According to PET-OMat-S (machine-learned potential), Hf3Ir2CuAl3 (No. 189) has a Voigt–Reuss–Hill shear modulus of 73.26 GPa, an aggregate Young's modulus Y (VRH) of 189.1 GPa, an elastic modulus C11 of 247.3 GPa, an elastic modulus C12 of 96.37 GPa, an elastic modulus C13 of 125.3 GPa and an elastic modulus C33 of 173.8 GPa.
According to PET-OMat-S (machine-learned potential), BaCuGe3 (I4mm) has a Voigt–Reuss–Hill shear modulus of 28.34 GPa, an aggregate Young's modulus Y (VRH) of 73.18 GPa, an elastic modulus C11 of 85.69 GPa, an elastic modulus C12 of 53.46 GPa, an elastic modulus C13 of 40.07 GPa and an elastic modulus C33 of 87.72 GPa.
At the PET-OMat-S (machine-learned potential) level, AgHg2AlS4 (No. 121) shows a Voigt–Reuss–Hill shear modulus of 18.36 GPa, an aggregate Young's modulus Y (VRH) of 49.60 GPa, an elastic modulus C11 of 71.18 GPa, an elastic modulus C12 of 48.79 GPa, an elastic modulus C13 of 48.05 GPa and an elastic modulus C33 of 67.41 GPa.
At the DFT (PBEsol) level, Na2Li2CaBi2 (No. 166) shows a Voigt–Reuss–Hill shear modulus of 18.90 GPa, an aggregate Young's modulus Y (VRH) of 45.64 GPa, an elastic modulus C11 of 57.44 GPa and an elastic modulus C12 of 11.62 GPa.
According to PET-MAD-S 1.6 (machine-learned potential), Ba2GeNAs (No. 11) has a Voigt–Reuss–Hill shear modulus of 21.97 GPa, an aggregate Young's modulus Y (VRH) of 56.45 GPa, a Hill-averaged Poisson ratio of 0.284, a polycrystalline longitudinal elastic wave velocity vl of 3.665 km s⁻¹, a vt (polycrystal) of 2.011 km s⁻¹ and a Debye temperature from elastic constants of 223.4 K.
According to MACE-MPA-0 (machine-learned potential), Ga2Al3O8 (No. 12) has a Voigt–Reuss–Hill shear modulus of 70.13 GPa, an aggregate Young's modulus Y (VRH) of 183.2 GPa, a Hill-averaged Poisson ratio of 0.306, a polycrystalline longitudinal elastic wave velocity vl of 7.549 km s⁻¹, a vt (polycrystal) of 3.993 km s⁻¹ and a Debye temperature from elastic constants of 614.4 K.
At the PET-OMat-S (machine-learned potential) level, W2IrPt (No. 123) shows a Voigt–Reuss–Hill shear modulus of 161.1 GPa, an aggregate Young's modulus Y (VRH) of 409.6 GPa, an elastic modulus C11 of 603.8 GPa, an elastic modulus C12 of 99.96 GPa, an elastic modulus C13 of 192.4 GPa and an elastic modulus C33 of 510.0 GPa.
At the DFT (PBEsol) level, CaNbO4 (No. 2) shows a Voigt–Reuss–Hill shear modulus of 38.86 GPa, an aggregate Young's modulus Y (VRH) of 103.3 GPa, a Hill-averaged Poisson ratio of 0.329, a polycrystalline longitudinal elastic wave velocity vl of 6.251 km s⁻¹ and a vt (polycrystal) of 3.157 km s⁻¹.
According to PET-MAD-S 1.6 (machine-learned potential), CaRh2Al2 (No. 127) has a Voigt–Reuss–Hill shear modulus of 50.24 GPa, an aggregate Young's modulus Y (VRH) of 133.0 GPa, an elastic modulus C11 of 215.2 GPa, an elastic modulus C12 of 105.2 GPa, an elastic modulus C13 of 61.22 GPa and an elastic modulus C33 of 244.2 GPa.
According to MACE-MPA-0 (machine-learned potential), SrZn2Al5 (No. 71) has a Voigt–Reuss–Hill shear modulus of 33.94 GPa, an aggregate Young's modulus Y (VRH) of 85.78 GPa, a Hill-averaged Poisson ratio of 0.264, a polycrystalline longitudinal elastic wave velocity vl of 5.267 km s⁻¹, a vt (polycrystal) of 2.984 km s⁻¹ and a Debye temperature from elastic constants of 368.7 K.
According to Stillinger-Weber (force field), CdHgZn8Se6Te4 (No. 5) has a Voigt–Reuss–Hill shear modulus of 27.54 GPa, an aggregate Young's modulus Y (VRH) of 72.59 GPa, an ω_max(Γ) of the simulation cell of 320.3 cm⁻¹, a CdZn4Se3Te2–HgZn4Se3Te2 mixing energy (Imm2 endmembers as reference) of 0.006 meV per atom, a Hill-averaged Poisson ratio of 0.318 and a polycrystalline longitudinal elastic wave velocity vl of 4.210 km s⁻¹.
At the DFT (PBEsol) level, CaMgTi4O8 (No. 38) shows a Voigt–Reuss–Hill shear modulus of 90.58 GPa, an aggregate Young's modulus Y (VRH) of 236.0 GPa, an ω_max(Γ) of the simulation cell of 603.0 cm⁻¹, a CaTi2O4–MgTi2O4 mixing energy (Cmcm endmembers as reference) of 10.13 meV per atom, a Hill-averaged Poisson ratio of 0.303 and a polycrystalline longitudinal elastic wave velocity vl of 8.420 km s⁻¹.